| formula | symmetry | case | method | remark | result |
|---|---|---|---|---|---|
| ferroelectric orthorhombic hafnium oxide | - | substitutional scandium impurity at the hafnium site, charge 0, spin 1/2, about C1 symmetry, nucleus: O with 3 Hf at 2.03 to 2.21 Å, 2.59 Å from the atom with the most spin | r²SCAN on HSE06 geometries | a lower, rearranged state exists; the electron may be partly the host's own; in a test radical the isotropic part was over 25% off the all-electron value | isotropic ¹⁷O hyperfine coupling a -17.4 MHz; axial ¹⁷O hyperfine coupling b (A∥ = a + 2b) -17.1 MHz |
| corundum (alumina) | - | copper interstitial adjacent to a substitutional nitrogen impurity at the oxygen site, charge +3, spin 3/2, about C1 symmetry, nucleus: O with 4 Al at 1.90 to 2.13 Å and 1 Cu at 1.92 Å, 2.74 Å from the atom with the most spin, mean of 2 alike | DFT-HSE06 | - | isotropic ¹⁷O hyperfine coupling a -13.3 MHz; axial ¹⁷O hyperfine coupling b (A∥ = a + 2b) -9.23 MHz; net spin on the atom (in its Voronoi cell) 0.146 electrons; net s spin on the atom (in its PAW sphere) 0.006 electrons; net p spin on the atom (in its PAW sphere) 0.130 electrons |
| HZO (HfZrO₄) | Pc | substitutional chromium impurity at the hafnium site, polar orthorhombic phase, Hf and Zr in alternate (001) planes, charge -2, spin 2, about C1 symmetry, nucleus: O with 1 Cr at 2.05 Å, 1 Hf at 2.07 Å and 1 Zr at 2.07 Å, 2.05 Å from the atom with the most spin | DD-PBE0 on HSE06 geometries | - | isotropic ¹⁷O hyperfine coupling a 2.25 MHz; axial ¹⁷O hyperfine coupling b (A∥ = a + 2b) 0.40 MHz; quadrupole coupling eQVzz/h of ¹⁷O 1.58 MHz; net spin on the atom (in its Voronoi cell) 0.030 electrons |